Simulation summary

Calculations on a Zn atom (bonded to 5 O at 1.99 to 2.21 Å) in amorphous InGaZnO4 (defect-free, quenched sample 5) with HSE06 on r²SCAN geometries (remark: such values missed their lab check; a learned potential made the glass) yield a quadrupole coupling C_Q of ⁶⁷Zn of 19.5 MHz. Calculations on gaseous SbCl3(PH3) (name: trichloro(phosphine)antimony) with ωB97M-V without VV10//ωB97X-D3(BJ) (remark: not checked against measurements) yield a mean static electronic polarizability of 17.5 Å³.